Calculated properties

r²SCAN gives tetragonal SrAg2Ge2 (space group I4/mmm) an electron-phonon resistivity at 300 K of 13 μΩ·cm. GGA-PBEsol gives Pt2TeSe (space group R3m) an electron-phonon resistivity at 300 K of 15 μΩ·cm. GGA-PBEsol predicts that tetragonal ScNiAsH (space group P4/nmm) has an electron-phonon resistivity at 300 K of 22 μΩ·cm. r²SCAN predicts that tetragonal CsRh2Sb2 (space group I4/mmm) has an electron-phonon resistivity at 300 K of 28 μΩ·cm. r²SCAN gives tetragonal CaNi2SiP (space group I4mm) an electron-phonon resistivity at 300 K of 24 μΩ·cm. GGA-PBEsol gives hexagonal SrPd3In2 (space group P6mm) an electron-phonon resistivity at 300 K of 8 μΩ·cm. r²SCAN gives cubic LuAg2In (space group Fm-3m) an electron-phonon resistivity at 300 K of 18 μΩ·cm. r²SCAN predicts that rock-salt TiN has an electron-phonon resistivity at 300 K of 16 μΩ·cm. In experiments on it, the resistivity is 21.7 μΩ cm (face-centred cubic). r²SCAN gives orthorhombic YIn2 (space group Cmmm) an electron-phonon resistivity at 300 K of 24 μΩ·cm. r²SCAN predicts that Pt3Be (space group P4/mmm) has an electron-phonon resistivity at 300 K of 9 μΩ·cm. GGA-PBEsol gives Zr2PN (space group P63/mmc) an electron-phonon resistivity at 300 K of 16 μΩ·cm. r²SCAN gives hexagonal MgNb2B6 (space group P6/mmm) an electron-phonon resistivity at 300 K of 18 μΩ·cm.